Calculated properties

3C-SiC [F-43m], W on Si's site, net spin 0 μB at charge +2 and 1 μB at charge +1 by HISS (remark: this method missed its lab check) -> transition level above valence band (+2/+1) 1.24 eV, transition level below conduction band (+2/+1) 1.51 eV
ordered In0.25Al0.75As [P-43m], gold-on-aluminum substitution (AuAl), an ordered alloy by DFT-HSE06 (remark: spin-orbit coupling matters here, and is left out; less sure for a partly filled d or f shell; a lower state may be missing) -> transition level above valence band (+1/0) 0.28 eV, transition level below conduction band (+1/0) 1.87 eV, transition level above valence band (0/-1) 0.68 eV, transition level below conduction band (0/-1) 1.47 eV
B interstitial embedded within the layer of free-standing monolayer InSe by r2SCAN+rVV10 (remark: such values missed their lab check) -> transition level above valence band (+2/+1) -0.62 eV, transition level below conduction band (+2/+1) 2.70 eV, transition level relative to the vacuum level (+2/+1) -6.89 eV
ordered Mg0.125Zn0.875Se [F-43m], arsenic-on-selenium substitution (AsSe), an ordered alloy, on the 16e site with 4 Zn neighbours at a mean 2.47 Å by DFT-HSE06 (remark: the host's gap may be too narrow; not checked against measurements) -> transition level above valence band (+1/0) 0.36 eV, transition level below conduction band (+1/0) 2.14 eV, transition level above valence band (0/-1) 0.67 eV, transition level below conduction band (0/-1) 1.83 eV
ordered Ga0.75Al0.25P [P-43m], arsenic-on-aluminum substitution (AsAl), an ordered alloy by r2SCAN with HSE06 band edges (remark: a charge may not be stable) -> transition level above valence band (0/-1) 2.27 eV, transition level below conduction band (0/-1) 0.02 eV
interstitial Sc in amorphous BN with sp²-hybridized bonding, mean over cells' lowest sites by PBEsol on r2SCAN geometries (remark: not checked against measurements; the glass is a bond-switching model; charge or spin leaves the guest in some cells; the guest binds to a flaw of the glass in some cells; this method may prefer other sites; inside a band) -> transition level above valence band (+3/+2) -1.03 eV
rhombohedral BaTiO3, bismuth-on-titanium substitution (BiTi) by DD-RSH-CAM (remark: spin-orbit coupling matters here, and is left out; this method missed its lab check) -> transition level above valence band (+1/-1) 2.64 eV, transition level below conduction band (+1/-1) 2.55 eV
baddeleyite-type HfO2, tungsten–vacancy defect pair (WHf–VHf), net spin 1 μB at charge -1 and 0 μB at charge -2 by DFT-r2SCAN (remark: one charge is never the lowest (negative U); this method missed its lab check) -> transition level above valence band (-1/-2) 0.74 eV, transition level below conduction band (-1/-2) 3.84 eV
ordered In0.75Al0.25As [P-43m], silver-on-aluminum substitution (AgAl), an ordered alloy by DD-RSH-CAM (remark: not converged with the cell's size; spin-orbit coupling matters here, and is left out; less sure for a partly filled d or f shell) -> transition level above valence band (0/-1) 0.18 eV, transition level below conduction band (0/-1) 0.98 eV
α-quartz SiO2 [P3221], arsenic–sulfur defect pair (AsSi–SO), in its lowest form at each charge by DD-r2SCAN (remark: not checked against measurements) -> transition level above valence band (+1/0) 6.08 eV, pressure coefficient of the transition level's height above the valence band (+1/0) 101 meV/GPa, pressure coefficient of the transition level's depth below the conduction band (+1/0) 28 meV/GPa
anatase TiO2, scandium-on-titanium substitution (ScTi), net spin 0 μB at charge +1 and 1 μB at charge 0 by DFT-r2SCAN (remark: the same atoms are lower as another defect; the spin is unsure; may be a broken-symmetry spin state; the host itself traps this carrier about as well; this method missed its lab check) -> transition level above valence band (+1/0) 0.02 eV, transition level below conduction band (+1/0) 2.51 eV
Al4Sb3As [P-43m], interstitial B, an ordered alloy by r2SCAN+rVV10 with HSE06 band edges (remark: a lower state may be missing; spin-orbit coupling matters here, and is left out; a charge may not be stable) -> transition level above valence band (+1/0) 0.98 eV, transition level below conduction band (+1/0) 0.44 eV, transition level above valence band (0/-1) 1.05 eV, transition level below conduction band (0/-1) 0.37 eV
zinc-blende InP [F-43m], Re on In's site, in its lowest form at each charge by DFT-HSE06 -> transition level above valence band (+2/+1) 0.20 eV, pressure coefficient of the transition level's height above the valence band (+2/+1) -31 meV/GPa, pressure coefficient of the transition level's depth below the conduction band (+2/+1) 120 meV/GPa
Te-site Ru in free-standing 2H-MoTe2 single layer by rev-vdW-DF2 (remark: such values missed their lab check) -> transition level above valence band (+1/0) -0.38 eV, transition level below conduction band (+1/0) 1.49 eV, transition level relative to the vacuum level (+1/0) -5.46 eV, transition level above valence band (0/-1) 0.85 eV, transition level below conduction band (0/-1) 0.26 eV, transition level relative to the vacuum level (0/-1) -4.23 eV
cubic Y2O3 [Ia-3], silicon-on-yttrium substitution (SiY), on the Y site with 6 O neighbours at a mean 2.28 Å, net spin 0 μB at charge -1 and 1 μB at charge -2, in a metastable form at charge -2 by DFT-r2SCAN (remark: it has rearranged away from the named sites; one charge would lose its carrier to a band; the host itself traps this carrier about as well; this method missed its lab check) -> transition level above valence band (-1/-2) 4.81 eV, transition level below conduction band (-1/-2) -0.14 eV
MgAl2O4 spinel [Fd-3m], cadmium-on-aluminum substitution (CdAl) by DD-RSH-CAM (remark: a lower state may be missing; the host's gap may be too wide; this method missed its lab check) -> transition level above valence band (+1/0) 2.15 eV, transition level below conduction band (+1/0) 7.08 eV, transition level above valence band (0/-1) 2.54 eV, transition level below conduction band (0/-1) 6.70 eV
HfZrO4 [Pc], F on O's site next to Ti on Hf's site, an ordered alloy, in its lowest form at each charge by DD-r2SCAN (remark: its two charges lie on unlike sites or axes; not checked against measurements) -> transition level above valence band (+1/0) 3.67 eV, pressure coefficient of the transition level's height above the valence band (+1/0) 17 meV/GPa, pressure coefficient of the transition level's depth below the conduction band (+1/0) -3 meV/GPa
alpha-TeO2, Au on Te's site by G0W0 from r2SCAN + r2SCAN relaxation energies (remark: spin-orbit coupling matters here, and is left out; less sure for a partly filled d or f shell; the host's gap may be too narrow; not converged with the cell's size; not checked against measurements) -> transition level above valence band (+1/-1) 1.11 eV, transition level above valence band (-1/-2) 2.38 eV, transition level above valence band (-2/-3) 2.69 eV
orthorhombic GeSe, niobium-on-germanium substitution (NbGe) by DFT-HSE06 (remark: less sure for a partly filled d or f shell; a charge may not be stable) -> transition level above valence band (+2/+1) 0.11 eV, transition level below conduction band (+2/+1) 1.26 eV
wurtzite AlN [P63mc], O on N's site next to S on N's site, in its lowest form at each charge by DFT-HSE06 (remark: the pair may not be bound; its two charges lie on unlike sites or axes; not checked against measurements) -> transition level above valence band (+2/0) 4.31 eV, pressure coefficient of the transition level's height above the valence band (+2/0) 17 meV/GPa, pressure coefficient of the transition level's depth below the conduction band (+2/0) 27 meV/GPa
bixbyite In2O3, magnesium–vacancy defect pair (MgIn–VIn), on the In site with 6 O neighbours at a mean 2.18 Å and the In site with 6 O neighbours at a mean 2.19 Å, net spin 3 μB at charge +1 and 2 μB at charge 0 by DD-r2SCAN (remark: the same atoms are lower as another defect) -> transition level above valence band (+1/0) 1.31 eV, transition level below conduction band (+1/0) 2.21 eV
monoclinic ZrO2, tantalum–vacancy defect pair (TaZr–VO), in its lowest form at each charge by DD-r2SCAN (remark: its two charges lie on unlike sites or axes; not checked against measurements) -> transition level above valence band (+1/0) 4.76 eV, pressure coefficient of the transition level's height above the valence band (+1/0) 9 meV/GPa, pressure coefficient of the transition level's depth below the conduction band (+1/0) -7 meV/GPa
sphalerite (ZnS), platinum-on-zinc substitution (PtZn) by DD-RSH-CAM (remark: spin-orbit coupling matters here, and is left out; a charge may not be stable; less sure for a partly filled d or f shell) -> transition level above valence band (+2/+1) 0.05 eV, transition level below conduction band (+2/+1) 4.05 eV, transition level above valence band (+1/0) 1.11 eV, transition level below conduction band (+1/0) 2.98 eV, transition level above valence band (0/-1) 2.40 eV, transition level below conduction band (0/-1) 1.69 eV
hafnon (HfSiO4), phosphorus–phosphorus defect pair (PSi–PSi), in its lowest form at each charge by DFT-r2SCAN (remark: the pair may not be bound; not checked against measurements) -> transition level above valence band (+2/0) 4.60 eV, pressure coefficient of the transition level's height above the valence band (+2/0) 17 meV/GPa, pressure coefficient of the transition level's depth below the conduction band (+2/0) 8 meV/GPa